Calculated properties

clean TiN(100) surface, reaction [C4H9S]* + InMe3 → Me* + [C4H9S]InMe2 (InMe3 = trimethylindium) at a full inhibitor layer of butanethiol (bound by BuSH → C4H9S* + ½ H2; 5.6 per nm²), 1.78 nm² cell, gas at 10 Pa by transition-state theory on r2SCAN+rVV10 (remark: not checked against measurements; from a constrained structure, not a true saddle; the constraint may raise the top; the reference layer relaxed to a lower form; with estimated vibrations) => log10 of the reactive sticking coefficient at 250 °C -21.0
bare TaN(100), cubic phase, distorted, tris(acetylacetonato)ruthenium adsorbed, 1.54 nm² cell by transition-state theory on optB88-vdW//r2SCAN+rVV10 (remark: not checked against measurements; a structure isn't fully relaxed; crowded by its periodic images; its electronic state is in doubt; the adsorbed molecule has a nearly broken bond; the ideal slab's distortion is peculiar to this cell) => k_B T² d ln k_des/dT for molecular desorption at 250 °C 6.53 eV, log10[k_des,mol (s⁻¹)] at 150 °C -52.6, log10[k_des,mol (s⁻¹)] at 250 °C -37.7, log10[k_des,mol (s⁻¹)] at 350 °C -27.7, log10[k_des,mol (s⁻¹)] at 450 °C -20.4